First-principles data

According to rev-vdW-DF2, the reaction Hf(N(CH3)2)2(Cp)* → Hf(N(CH3)2)(Cp)* + N(CH3)2* on Si-terminated HfSi(210) (axes b < c < a) has a Hf-N bond length in the transition state (breaking bond) of 3.20 Å, a magnitude of the TS imaginary frequency with the slab atoms held fixed of 81 cm^-1, a Bader charge on the adsorbate in the transition state (net) of -0.12 e and a zero-point energy correction to the forward activation energy of -0.05 eV.